PBEsol ΔSCF on r2SCAN+rVV10 geometries gives a surface Zr atom (bonded to 6 O, and to Br of the adsorbate; 0.8 Å below the adsorbate-free surface's top heavy atom) beside reacted Br2 (split into Br (on Zr) and Br (on O and Zr)) on bare (1̄11) surface of monoclinic ZrO₂ (adsorbed at a surface density of 0.75 × 10¹⁴ per cm²) (remark: its lab check passed, but had no case like this; its calibration, in a metal, may not carry over; other products may be lower; less sure for a transition metal in a compound) a core-level Zr 3d5/2 binding energy (from the vacuum level of the adsorbate-free surface, calibrated to one measured line) of 186.34 eV.